{"formula": "Pt2AgGa", "sg": "P4/mmm", "case": "Al substituting for Ga, 1 in 8", "xc": "SOGGA", "remark": "doubtful: it includes the strain energy of another functional's geometry", "energy of substitution [eV]": -0.90}
{"formula": "kesterite copper zinc germanium sulfide", "sg": "I-4", "case": "Be_Zn, substitution level 1/4", "xc": "PET-MAD-S 1.6 (machine-learned potential)", "energy of substitution [eV]": -0.38}
{"formula": "LiLa2FeO6", "sg": "R-3", "case": "In_Li, substitution level 1/4", "xc": "r2SCAN", "remark": "not the ground state", "energy of substitution [eV]": 1.15}
{"formula": "Sc3RuAl3Sn2", "sg": "P-62m", "case": "Lu_Sc, substitution level 1/9", "xc": "r2SCAN+SOC", "remark": "doubtful: it includes the strain energy of another functional's geometry", "energy of substitution [eV]": -0.01}
{"formula": "bismuth oxytelluride", "sg": "I4/mmm", "case": "Pt_Bi, substitution level 1/10", "xc": "r2SCAN", "energy of substitution [eV]": 1.00}
{"formula": "W2Ru5Co", "sg": "Amm2", "case": "Ta substituting for W (site 1 of 2), 1 in 8", "xc": "HSE06", "remark": "doubtful: it includes the strain energy of another functional's geometry", "energy of substitution [eV]": -0.56}
{"formula": "MgCd3Se2Te2", "sg": "P3m1", "case": "Cl substituting for Se (site 1 of 4), 1 in 12", "xc": "r2SCAN", "remark": "doubtful", "energy of substitution [eV]": 0.69}
{"formula": "TiSnPt2Se8", "sg": "P-1", "case": "Nb_Pt, substitution level 1/4", "xc": "PET-OMAD-S (machine-learned potential)", "remark": "doubtful: it includes the strain energy of another functional's geometry", "energy of substitution [eV]": -0.43}
{"formula": "Sc2V2O7", "sg": "C2/m", "case": "Mn_Sc, substitution level 1/6", "xc": "r2SCAN", "energy of substitution [eV]": 4.35}
{"formula": "A15 Nb3In", "case": "Hf_In, substitution level 1/8", "xc": "mBEEF", "remark": "doubtful: it includes the strain energy of another functional's geometry", "energy of substitution [eV]": -0.17}
{"formula": "C40 CrSi2", "sg": "P6222", "case": "Mo substituting for Si, 1 in 18", "xc": "PBEsol", "energy of substitution [eV]": 2.86}
{"formula": "SrMg2Rh2", "sg": "I4/mmm", "case": "Li_Mg, substitution level 1/10", "xc": "r2SCAN+rVV10", "energy of substitution [eV]": 1.02}